Calculated properties

Compound & Space group & Functional & Remark & Result \\
\hline
Ag (100) [Fm-3m] on top of RuS2 (100) [Pa-3] & - & r2SCAN+rVV10 & - & minimum atom–atom distance between film and substrate 2.55 angstrom; interfacial dipole -0.322 eV \\
monolayer α-In2Se3 (octahedral In down) on AuAl2(111) & - & r2SCAN+rVV10 with HSE06 band edges & the sheet didn't stay whole; this method failed a lab check: a barrier's change between two contacts, against spectra & electron Schottky barrier -0.478 eV; hole Schottky barrier 2.02 eV \\
Pn-3m SiC2N4(110) on Cmc21 HfGeTe4(010) & - & r2SCAN+rVV10 & - & work of separation W_sep 0.373 J/m²; minimum atom–atom distance between film and substrate 2.30 angstrom; interfacial dipole 0.277 eV \\
Im-3m Na(100) on Cmcm TiSi2(001), fit 4 & - & r2SCAN+rVV10 & - & work of separation W_sep 0.864 J/m²; minimum atom–atom distance between film and substrate 2.82 angstrom; ΔΦ (Na relative to TiSi2) -1.92 eV \\
F-43m LiAlGe(110) on I-42d CuGaSe2(101) & - & r2SCAN+rVV10 with HSE06 band edges & - & valence-band edge of LiAlGe above that of CuGaSe2 1.24 eV; conduction-band edge of LiAlGe above that of CuGaSe2 0.202 eV \\
Au (001)/B2O3 (01−11) (trigonal boria type) & - & r2SCAN+rVV10 with HSE06 band edges & - & electron Schottky barrier 3.67 eV \\
Ni3Sn4 (001) [C2/m] on top of Ag (100) [Fm-3m] & - & r2SCAN+rVV10 & - & work of separation W_sep 2.12 J/m²; minimum atom–atom distance between film and substrate 2.76 angstrom; ΔΦ (Ni3Sn4 relative to Ag) 0.0600 eV \\
trigonal scandium tellurate & P321 & DFT-HSE06 & - & computed E_g 4.96 eV \\
AgScSe2 (10-12) [P-3m1] on top of LaCuO2 (11-20) [R-3m], coincidence cell 2 & - & r2SCAN+rVV10 & - & work of separation W_sep 0.971 J/m²; minimum atom–atom distance between film and substrate 1.99 angstrom; interfacial dipole 2.42 eV \\
In(101) on B2O3(01−11) (trigonal boria structure) & - & r2SCAN+rVV10 & this method failed a lab check: a work of adhesion's change between two substrates & work of separation W_sep 0.240 J/m²; work of adhesion (lesser of the work of separation and twice the metal surface energy) 0.243 J/m²; Young contact angle θ_Y 122 ° \\
a-HfSiO4 with a NbZr metal gate & - & DFT-r2SCAN & a learned potential made the glass & electrode work function (WF) after interface cleavage 3.30 eV; rigid work of separation 2.50 J/m² \\
orthorhombic Sc2Si & Pnma & DFT-r2SCAN & - & mass per unit volume 3.33 g cm⁻³; energy above the convex hull of competing phases 68 meV per atom; energy of cohesion 4.89 eV/atom; density of states at the Fermi level 0.39 per eV per atom \\
LaMg (111) [Pm-3m] on top of HgIn (01-12) [R-3m] & - & r2SCAN+rVV10 & - & work of separation W_sep 2.16 J/m²; minimum atom–atom distance between film and substrate 2.99 angstrom; ΔΦ (LaMg relative to HgIn) -1.61 eV \\
R-3c Cr2O3(0001) on F-43m BAs(110) & - & r2SCAN+rVV10 & - & work of separation W_sep 0.732 J/m²; minimum atom–atom distance between film and substrate 2.30 angstrom; interfacial dipole -1.22 eV \\
RbLaSe2 (0001) [R-3m] on top of GaAs (111)B [F-43m], coincidence cell 2 & - & r2SCAN+rVV10 & - & work of separation W_sep 0.581 J/m²; minimum atom–atom distance between film and substrate 2.53 angstrom; interfacial dipole -3.71 eV \\
Ca (110) [Fm-3m] on top of ZnSe (110) [F-43m] & - & r2SCAN+rVV10 & - & minimum atom–atom distance between film and substrate 2.84 angstrom; interfacial dipole -1.39 eV \\